Simulation summary

MACE-MPA-0 (machine-learned potential) gives cubic SrI2 (space group Fm-3m) a bulk elastic modulus of 24 GPa.

GW (G0W0 from PBEsol) predicts that ScAlN2 (space group P3m1) (-2.4% uniaxial strain along [11-20]) has a calculated smallest direct gap of 4.526 eV.

MACE-MPA-0+D3(BJ) (machine-learned potential) gives orthorhombic Ga2AlNAs2 (space group Imm2) (remark: doubtful: it relaxed to a cell whose proportions differ from the given one's by over 8%) an elastic-constant Debye temperature T_D of 312.5 K.

PBE gives GaAl2P3 (space group Cc) (+2.4% biaxial strain in the (010) plane) a unit cell dimension a of 6.905 Å, a unit cell dimension b of 11.54 Å, a c of 6.906 Å, a ρ_calc of 2.774 g cm⁻³, an average nearest-neighbor distance ⟨d_NN⟩ of 2.397 Å and a shortest Ga–neighbor distance in the first coordination shell of 2.403 Å.

PBE predicts that tetragonal ordered Hf0.75Zr0.25O2 (space group I-42m) (remark: doubtful) has a directionally averaged hole effective mass (harmonic mean) of 1.273 m_0.

WC predicts that orthorhombic GeZrO4 (space group Cmmm) ([010] axis strained by +2%, remaining dimensions unchanged) has an energy difference ΔE with respect to the unstrained lattice of 6.251 meV/atom and an axial stress under uniaxial loading (tensile positive) of 8.724 GPa.

LDA gives monoclinic Sc3In2AlN6 (space group C2/m) ((001)-plane biaxial strain: +1.5%) a calculated band gap of 1.51 eV.

PBEsol gives orthorhombic In3P2As (space group Imm2) (remark: without LO-TO splitting) a maximum zone-center phonon frequency (no LO-TO splitting) of 322 1/cm.

optB88-vdW gives tetragonal TiHfCN (space group P4/mmm) a bulk elastic modulus of 260 GPa.

PBEsol gives a 2D sheet of SnSeTe (with the lattice vectors of MoSeTe) an electronic density of states near the Fermi level (within about 0.2 eV) of 0.364 states/eV per atom.

PBEsol predicts that ScV2N2Br (space group P-6m2) (+1.5% uniaxial strain along [1-100]) has a unit cell dimension a of 3.102 Å, a c of 9.255 Å, a ρ_calc of 5.534 g cm⁻³, an average nearest-neighbor distance ⟨d_NN⟩ of 2.087 Å, a shortest V–neighbor distance in the first coordination shell of 1.976 Å and a longest center-to-vertex distance in the V coordination polyhedron of 1.990 Å.

r²SCAN gives hexagonal Ta3Te2Se (space group P-6m2) an electronic density of states near the Fermi level (within about 0.2 eV) of 0.715 states/eV per atom.